Simulation summary

PW91 run on ZrCuP [P-62m] (remark: doubtful) finished: density of states within about 0.2 eV of the Fermi level = 0.421 states/eV per atom
DFT-LDA run on Fe3Co2Mn [P-3m1], +2% biaxial strain in the (10-10) plane finished: density of states within about 0.2 eV of the Fermi level = 1.099 states/eV per atom, spin polarisation near the Fermi level = 23.03 %, largest spin moment on one atom = 2.620 μB
rev-vdW-DF2 run on VMoSe4 [P-6m2], on the lattice of TaMoSe4 finished: density of states within about 0.2 eV of the Fermi level = 0.242 states/eV per atom, spin polarisation near the Fermi level = -39.74 %, largest spin moment on one atom = 0.894 μB
DFT (PBEsol) run on cubic Laves phase HfV2, +2% biaxial strain in the (001) plane, other dimensions held finished: density of states within about 0.2 eV of the Fermi level = 2.321 states/eV per atom, energy relative to the unstrained cell = 11.46 meV/atom, mean in-plane stress, positive in tension = 5.613 GPa
rev-vdW-DF2 run on GeTi3C3Sn [P3m1] finished: density of states within about 0.2 eV of the Fermi level = 0.564 states/eV per atom
DFT (PBE) run on WMo3N4 [P-3m1], -1% biaxial strain in the (0001) plane finished: density of states within about 0.2 eV of the Fermi level = 0.375 states/eV per atom, energy relative to the unstrained cell = 4.447 meV/atom, mean in-plane stress, positive in tension = -7.297 GPa
r2SCAN meta-GGA run on Ga2NP [R3m] finished: density of states within about 0.2 eV of the Fermi level = 0.059 states/eV per atom
optB88-vdW run on NbWSe3Te [P3m1], +0.75% biaxial strain in the (0001) plane finished: density of states within about 0.2 eV of the Fermi level = 0.633 states/eV per atom
r2SCAN meta-GGA run on ZrTi2VC4 [Pmmm] finished: density of states within about 0.2 eV of the Fermi level = 0.294 states/eV per atom
r2SCAN meta-GGA run on PtSi [Pm-3m], at 1.5 GPa finished: density of states within about 0.2 eV of the Fermi level = 0.289 states/eV per atom, mean Fermi velocity = 10.79 10⁵ m/s
rVV10 run on Ge2SeCTe5 [P3m1] (remark: doubtful) finished: density of states within about 0.2 eV of the Fermi level = 0.198 states/eV per atom
DFT (PBE) run on YV2CoH6 [Amm2] finished: density of states within about 0.2 eV of the Fermi level = 0.360 states/eV per atom, spin polarisation near the Fermi level = -14.28 %, largest spin moment on one atom = 1.054 μB
DFT-LDA run on Sn2CGe [R3m], +1% uniaxial strain along [1-100] finished: density of states within about 0.2 eV of the Fermi level = 0.166 states/eV per atom, mean Fermi velocity = 4.331 10⁵ m/s, energy relative to the unstrained cell = 0.582 meV/atom, uniaxial stress, positive in tension = 0.871 GPa
BLYP run on MnAl3 [Pm-3m] finished: density of states within about 0.2 eV of the Fermi level = 0.605 states/eV per atom, mean Fermi velocity = 4.140 10⁵ m/s, spin polarisation near the Fermi level = -28.69 %, largest spin moment on one atom = 2.254 μB
DFT (PBE) run on TaMoCo2 [Cmmm], +2.4% shear strain between [001] and [100] (remark: doubtful: the k-mesh, or the interpolation on it, may be too coarse) finished: density of states within about 0.2 eV of the Fermi level = 0.973 states/eV per atom, mean Fermi velocity = 3.767 10⁵ m/s
r2SCAN meta-GGA run on AlCu [P-6m2], -1% uniaxial strain along [1-100] finished: density of states within about 0.2 eV of the Fermi level = 0.217 states/eV per atom, mean Fermi velocity = 8.486 10⁵ m/s, energy relative to the unstrained cell = 0.477 meV/atom, uniaxial stress, positive in tension = -1.298 GPa